Relaxed structures from a DFT study of these cases:
- an O vacancy with added 2 H near the interface of SiO2 on the polar faces of 4H-SiC
- an O vacancy near the interface of SiO2 on the polar faces of 4H-SiC

They can include metastable forms and reference structures, such as a clean host or a free molecule. Learned potentials proposed many of the starting structures, and made any amorphous part.

A periodic cell (C91H10O62Si120, charge +4), relaxed in r2SCAN:
283
Lattice="11.0972 0 0 -0.4268 11.089 0 -0.8096 0.6209 25.9901" pbc="T T T"
C 4.049 4.644 0.501
C 3.167 7.636 0.619
C 7.952 1.045 0.736
C 4.917 1.649 0.66
C 0.966 5.31 0.722
C 6.152 6.87 0.692
C 8.272 9.034 0.696
C 10.841 0.125 0.753
C 1.879 2.393 0.759
C 10.008 3.059 0.776
C 7.027 3.899 0.77
C 9.178 6.074 0.814
C 0.178 8.299 0.798
C 5.297 9.827 0.786
C 2.309 10.569 0.752
Si 3.614 2.913 1.238
Si 2.747 5.865 1.162
Si 6.59 2.186 1.342
Si 5.733 5.138 1.284
Si 7.848 7.326 1.345
Si 4.874 8.093 1.327
Si 1.891 8.827 1.334
Si 7.028 10.329 1.269
Si 1.453 0.673 1.37
Si 0.599 3.589 1.377
Si 8.732 4.326 1.384
Si -0.229 6.595 1.428
Si 9.979 9.509 1.369
Si 4.025 11.052 1.36
Si 9.625 1.375 1.491
C 2.751 5.856 3.127
C 6.596 2.164 3.236
C 3.619 2.913 3.168
C 5.73 5.122 3.193
C 7.877 7.329 3.234
C 4.88 8.082 3.218
C 1.906 8.816 3.229
C 7.036 10.322 3.195
C 4.035 11.048 3.242
C 1.468 0.681 3.256
C 9.602 1.402 3.331
C 0.617 3.622 3.262
C 8.736 4.367 3.265
C -0.221 6.583 3.288
C 10.001 9.534 3.257
Si 3.185 1.191 3.845
Si 5.312 3.4 3.833
Si 2.338 4.139 3.814
Si 7.44 5.605 3.846
Si 4.452 6.351 3.814
Si 1.497 7.085 3.842
Si 6.595 8.581 3.829
Si 6.173 0.443 3.852
Si 0.211 1.909 3.912
Si 8.3 2.645 3.885
Si 10.446 4.856 3.885
Si 9.584 7.816 3.877
Si 3.609 9.318 3.853
Si 0.622 10.039 3.866
Si 8.729 10.765 3.891
C 5.321 3.396 5.748
C 2.345 4.139 5.741
C 4.464 6.355 5.735
C 6.602 8.578 5.743
C 6.179 0.437 5.76
C 3.192 1.187 5.757
C 0.209 1.912 5.8
C 8.306 2.648 5.782
C 10.449 4.864 5.78
C 7.451 5.61 5.756
C 1.497 7.088 5.753
C 9.593 7.823 5.774
C 3.615 9.319 5.759
C 0.631 10.045 5.771
C 8.734 10.775 5.786
Si 1.493 0.682 6.386
Si 9.591 1.416 6.383
Si 6.595 2.159 6.373
Si 3.62 2.906 6.366
Si 0.643 3.641 6.377
Si 8.737 4.377 6.368
Si 5.741 5.122 6.354
Si 2.769 5.86 6.365
Si -0.213 6.594 6.365
Si 7.879 7.34 6.356
Si 4.893 8.083 6.353
Si 1.916 8.815 6.374
Si 10.023 9.549 6.381
Si 7.024 10.295 6.379
Si 4.045 11.042 6.373
C 1.499 0.686 8.293
C 9.597 1.42 8.286
C 6.6 2.158 8.288
C 3.627 2.902 8.284
C 0.648 3.642 8.286
C 8.746 4.377 8.275
C 5.748 5.124 8.27
C 2.771 5.862 8.279
C -0.209 6.598 8.271
C 7.886 7.346 8.264
C 4.898 8.088 8.265
C 1.921 8.819 8.284
C 10.031 9.557 8.284
C 7.028 10.301 8.288
C 4.05 11.043 8.29
Si 9.175 6.114 8.849
Si 7.89 0.936 8.9
Si 4.896 1.671 8.922
Si 1.929 2.412 8.904
Si 10.039 3.14 8.873
Si 7.03 3.885 8.858
Si 4.039 4.625 8.886
Si 1.068 5.367 8.894
Si 6.173 6.859 8.861
Si 3.201 7.588 8.896
Si 0.215 8.322 8.888
Si 8.317 9.076 8.874
Si 5.322 9.809 8.904
Si 2.352 10.543 8.906
Si -0.637 11.284 8.892
C 7.901 0.945 10.828
C 1.94 2.418 10.828
C 10.051 3.134 10.803
C 7.039 3.888 10.775
C 4.034 4.626 10.814
C 1.069 5.362 10.82
C 9.173 6.112 10.763
C 6.175 6.865 10.777
C 3.208 7.592 10.819
C 0.217 8.316 10.8
C 8.324 9.092 10.79
C 5.328 9.814 10.834
C 2.358 10.548 10.822
C -0.626 11.289 10.803
C 4.902 1.675 10.883
Si 8.766 4.37 11.262
Si 5.744 5.128 11.311
Si 7.891 7.369 11.309
Si 1.51 0.694 11.413
Si 9.62 1.409 11.419
Si 6.624 2.173 11.428
Si 0.659 3.633 11.421
Si 2.772 5.876 11.433
Si -0.217 6.59 11.387
Si 4.905 8.098 11.444
Si 1.922 8.824 11.413
Si 10.047 9.564 11.386
Si 7.034 10.309 11.424
Si 3.624 2.919 11.487
Si 4.048 11.024 11.487
C 8.686 4.44 13.207
C 5.732 5.137 13.23
C 1.522 0.703 13.301
C -0.246 6.566 13.319
C 7.895 7.396 13.251
C 1.906 8.831 13.301
C 10.053 9.563 13.273
C 7.041 10.322 13.331
C 9.641 1.413 13.387
C 6.637 2.196 13.383
C 0.642 3.613 13.356
Si 7.41 5.698 13.447
C 2.776 5.894 13.352
C 4.919 8.099 13.403
C 3.627 2.953 13.499
C 4.056 11.018 13.473
Si 8.377 2.669 13.848
Si 10.454 4.831 13.836
Si 4.498 6.369 13.91
Si 1.458 7.125 13.915
Si 9.624 7.84 13.851
Si 0.653 10.066 13.895
Si 8.764 10.755 13.926
Si 6.213 0.455 13.976
Si 3.199 1.186 13.994
Si 0.26 1.884 13.995
Si 5.385 3.449 13.965
Si 2.289 4.225 14.033
Si 6.632 8.607 13.965
Si 3.568 9.248 14.054
C 9.074 4.094 14.865
H 1.287 7.191 15.362
O 4.75 6.192 15.532
O 9.51 7.917 15.477
O 0.714 10.239 15.546
O 6.304 0.601 15.621
O 5.656 3.704 15.59
O 1.931 4.516 15.632
H 8.482 4.676 15.578
O 6.973 8.597 15.592
O 8.761 10.513 15.566
O 2.996 1.104 15.691
O 0.418 1.684 15.669
O 3.353 8.958 15.674
Si 8.483 9.002 16.133
Si 1.503 0.574 16.244
Si 5.164 4.966 16.503
H 4.086 1.405 16.798
Si 2.372 5.125 17.08
O 2.453 6.738 17.119
Si 3.079 8.242 17.123
Si 6.39 0.755 17.202
H 10.121 1.572 17.23
O 3.851 4.489 17.319
O 4.797 1.479 17.544
O 6.194 5.386 17.662
O 8.734 8.923 17.697
O 1.613 0.452 17.843
O 4.542 8.149 17.8
O 9.523 1.259 17.922
O 6.028 10.397 17.904
O 2.101 9.136 18.054
Si 8.168 2.034 18.281
O 1.494 4.537 18.299
O 8.409 3.633 18.373
O 8.855 6.361 18.554
Si 5.574 9.004 18.673
Si 8.399 7.89 18.898
Si 1.466 10.335 18.938
Si 4.507 2.23 19.079
O 6.79 8.029 19.06
O 5.533 3.423 19.238
Si 5.824 5.043 19.241
O 2.982 2.568 19.268
Si 8.598 4.969 19.358
Si 1.85 3.688 19.645
O 0.072 10.012 19.654
H 4.709 5.811 19.779
O 7.807 1.406 19.862
O 5.149 1.065 20.005
H 6.822 1.303 20.024
O 4.857 9.491 20.022
O 0.528 2.899 20.126
O 7.176 5.177 20.107
O 2.545 10.763 20.095
O 9.148 8.411 20.209
O 9.757 4.695 20.418
Si 4.075 10.747 20.631
Si 10.089 9.589 20.787
O 2.401 4.622 20.854
Si -0.529 3.529 21.201
O 9.118 10.859 21.152
Si 8.641 1.06 21.383
O 9.512 2.373 21.596
O 1.019 6.683 21.726
O -0.247 9.017 22.075
O 7.301 0.919 22.246
Si 1.608 5.234 22.163
O 4.468 10.814 22.171
O 0.342 4.195 22.392
Si 0.191 7.621 22.77
Si 5.569 11.531 23.147
O 9.959 6.782 23.192
O 2.478 5.466 23.494
O 5.206 1.59 23.887
O 1.161 7.909 24.026
O 8.827 4.459 24.083
O 4.092 3.709 24.215
O 9.736 2.032 24.268
O 5.035 6.005 24.287
O 3.944 8.221 24.255
O 6.684 8.229 24.269
O 2.367 10.13 24.313
O 8.668 10.409 24.299
O 6.109 10.597 24.302
O -0.022 11.244 24.321
O 2.6 1.597 24.363
Si 9.577 5.877 24.478
Si 3.648 5.181 24.605
Si 4.036 2.231 24.784
Si 5.312 7.518 24.813
Si 2.445 8.578 24.762
Si 7.311 9.653 24.838
Si 1.48 11.328 24.9
Si 9.615 11.639 24.885
Si 8.791 3.126 25.041
O 7.449 2.126 25.322
O -0.099 5.673 25.279
O 8.541 6.767 25.354
H 0.993 3.03 25.653
H 6.251 4.508 25.665
H -0.65 8.871 25.692
H 4.449 10.455 25.685

A periodic cell (C91H10O62Si120, charge +4), relaxed in r2SCAN:
283
Lattice="11.0972 0 0 -0.4268 11.089 0 -0.8096 0.6209 25.9901" pbc="T T T"
C 4.048 4.639 0.496
C 4.915 1.643 0.649
C 3.164 7.63 0.616
C 10.838 0.118 0.747
C 7.948 1.04 0.73
C 0.963 5.304 0.716
C 6.15 6.865 0.688
C 8.272 9.025 0.697
C 2.306 10.563 0.746
C 1.876 2.387 0.752
C 10.005 3.052 0.768
C 7.024 3.892 0.765
C 9.175 6.067 0.808
C 0.176 8.292 0.793
C 5.293 9.82 0.782
Si 3.612 2.907 1.231
Si 2.744 5.859 1.158
Si 6.587 2.18 1.337
Si 5.73 5.133 1.28
Si 7.846 7.319 1.344
Si 4.87 8.087 1.324
Si 1.888 8.821 1.33
Si 7.025 10.322 1.264
Si 1.45 0.667 1.365
Si 0.596 3.583 1.37
Si 8.729 4.319 1.378
Si -0.233 6.588 1.423
Si 9.978 9.502 1.367
Si 4.022 11.046 1.354
Si 9.621 1.369 1.484
C 2.746 5.849 3.122
C 6.591 2.157 3.23
C 3.614 2.906 3.161
C 5.726 5.116 3.188
C 7.872 7.322 3.231
C 4.876 8.075 3.214
C 1.902 8.809 3.224
C 7.031 10.315 3.19
C 4.03 11.041 3.236
C 1.463 0.674 3.25
C 9.597 1.395 3.324
C 0.612 3.615 3.256
C 8.732 4.359 3.259
C -0.226 6.576 3.283
C 9.997 9.527 3.253
Si 6.168 0.436 3.847
Si 3.18 1.184 3.839
Si 5.307 3.393 3.828
Si 2.333 4.132 3.808
Si 7.435 5.597 3.842
Si 4.446 6.344 3.81
Si 1.492 7.078 3.837
Si 6.59 8.574 3.824
Si 3.604 9.311 3.848
Si 0.206 1.902 3.906
Si 8.295 2.638 3.879
Si 10.441 4.849 3.88
Si 9.579 7.809 3.873
Si 0.617 10.032 3.862
Si 8.724 10.758 3.886
C 5.315 3.388 5.742
C 2.339 4.131 5.735
C 4.458 6.347 5.73
C 1.491 7.081 5.748
C 6.596 8.57 5.738
C 6.173 0.429 5.754
C 3.185 1.179 5.751
C 0.202 1.904 5.793
C 8.299 2.641 5.776
C 10.443 4.856 5.774
C 7.445 5.601 5.751
C 9.587 7.815 5.768
C 3.61 9.311 5.753
C 0.625 10.037 5.766
C 8.728 10.767 5.78
Si 5.735 5.114 6.349
Si 4.887 8.075 6.348
Si 1.486 0.674 6.381
Si 9.585 1.408 6.378
Si 6.588 2.152 6.368
Si 3.613 2.898 6.362
Si 0.637 3.633 6.372
Si 8.731 4.369 6.363
Si 2.763 5.851 6.359
Si -0.219 6.585 6.361
Si 7.873 7.332 6.351
Si 1.91 8.807 6.369
Si 10.016 9.541 6.375
Si 7.018 10.287 6.374
Si 4.039 11.035 6.368
C 1.491 0.677 8.287
C 9.589 1.412 8.279
C 6.592 2.15 8.282
C 3.62 2.893 8.278
C 0.641 3.633 8.28
C 8.739 4.368 8.271
C 5.74 5.115 8.265
C 2.763 5.853 8.273
C -0.216 6.589 8.265
C 7.878 7.337 8.259
C 4.891 8.079 8.26
C 1.913 8.81 8.278
C 10.022 9.547 8.277
C 7.021 10.293 8.282
C 4.043 11.035 8.283
Si 9.168 6.105 8.844
Si 7.882 0.928 8.895
Si 4.888 1.663 8.918
Si 1.922 2.404 8.9
Si 10.033 3.131 8.869
Si 7.023 3.875 8.854
Si 4.031 4.615 8.881
Si 1.061 5.357 8.89
Si 6.165 6.85 8.856
Si 3.193 7.579 8.89
Si 0.207 8.313 8.882
Si 8.309 9.067 8.868
Si 5.314 9.801 8.898
Si 2.344 10.535 8.901
Si -0.646 11.274 8.885
C 7.891 0.936 10.822
C 1.931 2.409 10.822
C 10.044 3.124 10.799
C 7.031 3.877 10.772
C 4.025 4.616 10.808
C 1.062 5.352 10.816
C 9.166 6.102 10.758
C 6.167 6.855 10.773
C 3.198 7.583 10.813
C 0.207 8.306 10.794
C 8.314 9.082 10.784
C 5.318 9.806 10.825
C 2.349 10.539 10.815
C -0.639 11.277 10.792
C 4.893 1.668 10.877
Si 8.759 4.359 11.256
Si 5.734 5.117 11.306
Si 7.884 7.358 11.302
Si 1.496 0.683 11.404
Si 9.611 1.399 11.412
Si 6.613 2.163 11.427
Si 0.654 3.622 11.421
Si 2.765 5.867 11.429
Si -0.223 6.579 11.381
Si 4.894 8.089 11.434
Si 1.913 8.817 11.408
Si 10.037 9.553 11.38
Si 7.023 10.301 11.416
Si 3.614 2.91 11.487
Si 4.04 11.017 11.484
C 8.679 4.428 13.202
C 5.722 5.124 13.225
C 7.889 7.382 13.247
C 1.5 0.69 13.277
C 2.77 5.885 13.348
C -0.25 6.554 13.317
C 1.894 8.823 13.295
C 10.04 9.548 13.27
C 7.029 10.313 13.325
C 9.628 1.404 13.379
C 6.626 2.184 13.389
C 0.637 3.603 13.36
Si 7.4 5.683 13.441
C 4.906 8.091 13.392
C 3.617 2.944 13.491
C 4.048 11.013 13.464
Si 8.367 2.659 13.843
Si 10.448 4.818 13.833
Si 9.62 7.823 13.843
Si 4.492 6.361 13.904
Si 1.456 7.117 13.911
Si 6.617 8.595 13.941
Si 0.641 10.06 13.894
Si 8.754 10.747 13.91
Si 6.2 0.445 13.984
Si 3.174 1.173 13.993
Si 0.249 1.869 13.995
Si 5.37 3.437 13.967
Si 2.288 4.215 14.037
Si 3.557 9.25 14.038
C 9.065 4.085 14.859
H 1.286 7.182 15.36
O 4.763 6.194 15.525
O 9.513 7.886 15.485
O 0.68 10.225 15.545
O 6.342 0.56 15.64
O 2.941 1.077 15.629
O 5.663 3.703 15.59
O 1.951 4.531 15.638
H 8.47 4.668 15.57
O 6.962 8.577 15.574
O 8.751 10.493 15.557
O 0.377 1.661 15.664
O 3.338 8.964 15.658
Si 8.476 8.974 16.084
Si 1.508 0.573 16.226
Si 5.178 4.97 16.501
Si 2.392 5.142 17.086
O 2.479 6.763 17.133
Si 3.073 8.275 17.11
Si 6.369 0.938 17.183
H 10.142 1.476 17.29
O 3.873 4.527 17.338
O 6.224 5.4 17.649
O 4.927 1.403 17.724
O 8.599 8.982 17.686
O 1.582 0.456 17.833
O 4.573 8.233 17.751
H 7.272 10.198 17.864
O 6.304 10.408 17.943
O 9.52 1.228 17.991
O 2.134 9.164 18.08
Si 8.196 2.084 18.288
O 1.51 4.564 18.305
O 8.475 3.672 18.364
O 8.883 6.403 18.534
Si 5.566 8.981 18.722
Si 8.395 7.902 18.91
Si 1.481 10.378 18.94
Si 4.556 2.231 19.1
O 6.782 8.032 19.128
Si 5.853 5.061 19.234
O 3.022 2.6 19.263
O 5.563 3.459 19.268
Si 8.64 5.004 19.35
Si 1.887 3.699 19.64
O 0.09 10.029 19.662
H 4.759 5.864 19.766
O 7.784 1.459 19.869
O 4.849 9.63 19.962
H 6.798 1.416 20.078
O 0.555 2.916 20.123
O 7.217 5.223 20.087
O 2.537 10.811 20.122
O 5.117 1.188 20.227
O 9.153 8.463 20.185
O 9.799 4.737 20.409
Si 4.054 10.83 20.692
Si -0.993 9.627 20.791
O 2.415 4.647 20.853
O 9.123 10.894 21.135
Si -0.504 3.551 21.191
Si 8.641 1.093 21.384
O 9.513 2.41 21.576
O 1.018 6.7 21.725
O -0.264 9.026 22.082
Si 1.62 5.252 22.158
O 4.496 10.725 22.22
O 7.312 0.917 22.256
O 0.356 4.21 22.392
Si 0.182 7.627 22.772
O 9.95 6.782 23.186
Si 5.579 11.521 23.16
O 2.485 5.488 23.491
O 5.195 1.59 23.859
O 1.147 7.915 24.03
O 8.826 4.453 24.074
O 4.079 3.707 24.204
O 9.722 2.019 24.255
O 5.042 5.999 24.285
O 3.936 8.209 24.251
O 6.674 8.237 24.259
O 2.366 10.125 24.31
O 8.677 10.39 24.296
O 6.127 10.62 24.336
O -0.022 11.242 24.313
O 2.597 1.59 24.355
Si 9.572 5.872 24.471
Si 3.649 5.182 24.601
Si 4.032 2.228 24.772
Si 5.309 7.514 24.81
Si 2.44 8.573 24.761
Si 7.316 9.646 24.844
Si 1.478 11.323 24.896
Si 9.613 11.63 24.879
Si 8.785 3.119 25.033
O 7.439 2.126 25.316
O -0.104 5.672 25.272
O 8.53 6.76 25.346
H 0.99 3.023 25.646
H 6.247 4.502 25.66
H -0.653 8.866 25.687
H 4.442 10.446 25.681

A periodic cell (C91H10O62Si120, charge +2), relaxed in r2SCAN:
283
Lattice="11.0972 0 0 -0.4268 11.089 0 -0.8096 0.6209 25.9901" pbc="T T T"
C 4.054 4.635 0.495
C 3.168 7.626 0.619
C 7.957 1.039 0.734
C 4.926 1.637 0.65
C 0.97 5.301 0.723
C 6.155 6.862 0.691
C 8.274 9.028 0.694
C 10.847 0.113 0.762
C 1.882 2.382 0.757
C 10.01 3.054 0.782
C 7.03 3.891 0.77
C 9.182 6.068 0.808
C 0.182 8.29 0.796
C 5.301 9.818 0.78
C 2.315 10.561 0.752
Si 3.62 2.9 1.233
Si 2.751 5.854 1.165
Si 6.594 2.177 1.343
Si 5.735 5.13 1.285
Si 7.852 7.321 1.344
Si 4.876 8.086 1.327
Si 1.894 8.82 1.337
Si 7.031 10.322 1.268
Si 1.457 0.662 1.376
Si 0.603 3.58 1.38
Si 8.734 4.32 1.385
Si -0.226 6.586 1.429
Si 9.982 9.5 1.373
Si 4.03 11.043 1.36
Si 9.63 1.366 1.493
C 2.752 5.846 3.122
C 6.596 2.154 3.233
C 3.62 2.902 3.162
C 5.729 5.114 3.189
C 7.877 7.322 3.229
C 4.879 8.074 3.213
C 1.907 8.808 3.228
C 7.035 10.314 3.189
C 4.035 11.039 3.24
C 1.47 0.671 3.258
C 9.603 1.391 3.329
C 0.62 3.612 3.261
C 8.736 4.36 3.26
C -0.22 6.575 3.285
C 10.001 9.524 3.256
Si 5.311 3.39 3.836
Si 2.342 4.13 3.816
Si 7.439 5.597 3.847
Si 4.45 6.344 3.817
Si 1.499 7.076 3.845
Si 6.593 8.573 3.83
Si 6.172 0.432 3.855
Si 3.186 1.182 3.852
Si 0.213 1.898 3.916
Si 8.3 2.636 3.885
Si 10.447 4.847 3.886
Si 9.584 7.807 3.882
Si 3.608 9.309 3.859
Si 0.621 10.029 3.875
Si 8.728 10.754 3.893
C 5.318 3.386 5.744
C 2.348 4.131 5.735
C 7.446 5.601 5.745
C 4.459 6.349 5.728
C 1.499 7.08 5.748
C 6.595 8.57 5.736
C 6.175 0.423 5.755
C 3.189 1.179 5.761
C 0.207 1.902 5.796
C 8.302 2.637 5.771
C 10.448 4.855 5.771
C 9.59 7.812 5.77
C 3.613 9.309 5.761
C 0.627 10.035 5.776
C 8.729 10.76 5.78
Si 1.489 0.673 6.4
Si 9.585 1.401 6.381
Si 6.591 2.144 6.372
Si 3.618 2.899 6.381
Si 0.646 3.635 6.376
Si 8.733 4.367 6.367
Si 5.735 5.117 6.355
Si 2.768 5.85 6.377
Si -0.21 6.585 6.367
Si 7.87 7.333 6.357
Si 4.89 8.073 6.366
Si 1.914 8.805 6.387
Si 10.017 9.537 6.394
Si 7.02 10.283 6.389
Si 4.042 11.032 6.385
C 5.735 5.121 8.248
C 7.871 7.341 8.242
C 1.491 0.678 8.303
C 9.587 1.4 8.263
C 6.589 2.137 8.266
C 3.623 2.895 8.292
C 0.654 3.637 8.264
C 8.74 4.368 8.255
C 2.768 5.851 8.285
C -0.203 6.593 8.252
C 4.894 8.074 8.272
C 1.917 8.81 8.29
C 10.021 9.545 8.288
C 7.022 10.288 8.293
C 4.044 11.031 8.294
Si 10.049 3.117 8.846
Si 7.001 3.87 8.834
Si 9.172 6.125 8.824
Si 7.884 0.928 8.906
Si 4.891 1.661 8.935
Si 1.919 2.411 8.923
Si 4.043 4.619 8.915
Si 1.062 5.357 8.907
Si 6.173 6.841 8.885
Si 3.196 7.575 8.915
Si 0.209 8.312 8.901
Si 8.307 9.055 8.897
Si 5.315 9.794 8.919
Si 2.345 10.534 8.923
Si -0.652 11.275 8.907
C 10.062 3.108 10.718
C 6.996 3.865 10.696
C 9.175 6.132 10.683
C 7.889 0.934 10.832
C 1.92 2.421 10.842
C 4.049 4.621 10.836
C 1.063 5.355 10.828
C 6.176 6.843 10.795
C 3.201 7.579 10.833
C 0.208 8.311 10.805
C 8.31 9.056 10.806
C 5.318 9.796 10.843
C 2.348 10.54 10.836
C -0.651 11.286 10.813
C 4.893 1.663 10.886
Si 8.744 4.369 11.101
Si 1.488 0.691 11.424
Si 9.601 1.438 11.439
Si 6.618 2.182 11.435
Si 5.78 5.107 11.392
Si -0.243 6.575 11.396
Si 7.894 7.31 11.384
Si 1.912 8.812 11.431
Si 10.029 9.555 11.396
Si 7.034 10.288 11.421
Si 3.61 2.915 11.503
Si 0.616 3.634 11.453
Si 2.774 5.855 11.457
Si 4.907 8.068 11.463
Si 4.045 11.017 11.497
C 8.752 4.356 12.832
C 1.495 0.693 13.296
C 5.829 5.096 13.29
C -0.269 6.549 13.31
C 7.915 7.284 13.295
C 1.896 8.815 13.317
C 10.035 9.568 13.288
C 7.04 10.284 13.33
C 9.596 1.46 13.443
C 6.638 2.202 13.398
C 0.577 3.637 13.42
C 2.793 5.871 13.376
C 4.924 8.063 13.422
C 3.595 2.935 13.486
C 4.06 11.007 13.511
Si 10.219 4.811 13.846
Si 7.65 5.455 13.804
Si 9.612 7.822 13.85
Si 6.231 0.46 13.913
Si 8.383 2.897 13.876
Si 4.558 6.307 13.934
Si 1.435 7.087 13.912
Si 0.638 10.06 13.907
Si 8.757 10.781 13.898
Si 3.166 1.176 14.01
Si 0.235 1.891 14.003
Si 5.354 3.432 13.964
Si 2.256 4.209 14.048
Si 6.662 8.518 13.955
Si 3.569 9.217 14.065
C 8.756 4.429 15.152
H 1.268 7.157 15.36
O 9.548 7.968 15.493
O 2.938 1.061 15.649
O 5.536 3.618 15.618
O 4.791 6.163 15.582
O 6.963 8.558 15.608
O 0.653 10.23 15.56
O 8.61 10.537 15.584
O 6.655 0.51 15.703
O 0.388 1.671 15.683
O 2.008 4.479 15.674
O 3.335 8.945 15.685
H 7.153 11.139 15.716
Si 8.463 8.97 16.139
H 8.806 4.496 16.234
Si 1.502 0.564 16.251
Si 5.146 4.899 16.524
H 10.212 1.787 16.902
Si 2.368 5.13 17.113
O 2.416 6.745 17.135
Si 3.057 8.24 17.132
Si 6.404 0.833 17.386
O 3.865 4.584 17.452
O 5.035 1.642 17.656
O 9.742 1.597 17.737
O 6.256 5.171 17.707
O 8.705 8.937 17.713
H 7.529 4.148 17.793
O 4.53 8.151 17.799
O 1.161 11.511 17.855
O 6.024 10.408 17.952
O 2.087 9.122 18.079
Si 8.307 1.95 18.3
O 1.461 4.543 18.318
O 8.267 3.75 18.359
O 8.844 6.409 18.658
Si 5.523 9.027 18.699
Si 8.354 7.952 18.943
Si 1.432 10.32 18.954
Si 4.531 2.221 19.123
O 6.748 8.047 19.083
O 2.966 2.549 19.2
Si 5.75 5.06 19.327
O 5.393 3.507 19.541
Si 8.565 5.072 19.513
Si 1.859 3.647 19.626
O 0.01 9.985 19.629
H 4.723 6.015 19.704
O 8.132 1.469 19.805
O 4.769 9.478 20.031
O 4.982 1.064 20.131
O 0.533 2.88 20.155
O 7.122 5.252 20.189
O 2.445 10.676 20.189
O 9.081 8.456 20.267
O 9.724 4.612 20.464
Si 3.999 10.736 20.679
O 2.414 4.588 20.845
Si 10.075 9.614 20.818
O 9.149 10.869 21.25
Si 8.637 1.088 21.313
Si -0.509 3.465 21.261
O 9.558 2.345 21.746
O 1.036 6.66 21.716
Si 1.636 5.212 22.146
O -0.223 8.993 22.068
O 7.299 0.909 22.197
O 4.458 10.723 22.217
O 0.367 4.191 22.414
Si 0.209 7.601 22.757
Si 5.584 11.517 23.095
O 9.973 6.762 23.182
O 2.509 5.459 23.476
O 5.216 1.577 23.853
O 1.172 7.882 24.022
O 8.83 4.455 24.088
O 4.109 3.699 24.219
O 9.769 2.04 24.319
O 5.053 5.997 24.287
O 3.944 8.203 24.258
O 6.684 8.234 24.271
O 2.363 10.112 24.317
O 8.688 10.397 24.316
O 6.134 10.62 24.293
O -0.012 11.239 24.324
O 2.615 1.583 24.36
Si 9.588 5.868 24.475
Si 3.664 5.171 24.6
Si 4.06 2.21 24.766
Si 5.318 7.513 24.815
Si 2.447 8.563 24.763
Si 7.313 9.663 24.834
Si 1.488 11.319 24.901
Si 9.626 11.632 24.893
Si 8.795 3.123 25.051
O 7.449 2.131 25.322
O -0.091 5.664 25.279
O 8.552 6.765 25.347
H 0.991 3.015 25.652
H 6.253 4.498 25.665
H -0.649 8.866 25.691
H 4.456 10.449 25.678
